Calculated properties

formula  space group  system  functional  transition level above valence band (+1/0) [eV]  transition level below conduction band (+1/0) [eV]  transition level above valence band (0/-1) [eV]  transition level below conduction band (0/-1) [eV]
hexagonal Be₃ZnRbF₉  P-6c2  missing fluorine atom, 12l Wyckoff site, x = 0.08, y = 0.42, z = 0.12  HSE06 hybrid DFT  6.42  2.38  6.48  2.32